| compound | space group | theory | theoretical smallest valence-to-conduction band gap at the same k-point [eV] |
|---|---|---|---|
| monoclinic Ge$_{4}$Se$_{3}$Te | P2$_{1}$/m | GW (G0W0 from PBEsol) | 0.945 |